Simulation summary

When orthorhombic SnZr$_3$Ge$_3$ (Immm) (NSP calculation) is calculated with r²SCAN, the ΔE$_f$ is -0.6 eV per atom.

When monoclinic Ga$_2$Ge$_3$N$_4$ (P2$_1$) is calculated with r²SCAN, the ΔE$_f$ is -0.3 eV per atom.

We ran r²SCAN on triclinic AlWNi$_2$ (P-1) and found that its ΔE$_f$ is -0.3 eV per atom.

When orthorhombic ZrZn$_2$O$_4$ (Pca2$_1$) is calculated with r²SCAN, the ΔE$_f$ is -2.5 eV per atom.

We ran r2SCAN+rVV10 on monoclinic Tc$_2$OBr$_2$Cl$_4$ (C2/m) and found that its ΔE$_f$ is -0.9 eV per atom.

When hexagonal NbNaO$_3$ (P6$_3$/mmc) is calculated with r²SCAN, the ΔE$_f$ is -2.5 eV per atom. In experiments on NbNaO3 (Pbcm), the formation enthalpy is -1315.9 kJ/mol, or -2.7277 eV/atom (298 K).

We ran r²SCAN on trigonal Sc$_2$PaC$_2$ (P-3m1) and found that its ΔE$_f$ is -0.5 eV per atom.

We ran r2SCANh on Be4Ga2Ge3SiN10 (P21) and found that its ΔE$_f$ is -0.9 eV per atom.

We ran r2SCAN+rVV10 on tetragonal Al$_6$CdCu$_2$Fe$_5$Mg$_2$ (P4/mmm) and found that its ΔE$_f$ is -0.2 eV per atom.

When hexagonal CrZrMg$_2$C$_2$N$_2$ (P6$_3$/mmc) is calculated with r²SCAN, the ΔE$_f$ is -0.8 eV per atom.

When Ba2NiRuTe6 (P-6m2) is calculated with r²SCAN, the ΔE$_f$ is -0.6 eV per atom.

When tetragonal ReZrO$_4$ (I4$_1$md) is calculated with r²SCAN, the ΔE$_f$ is -2.5 eV per atom.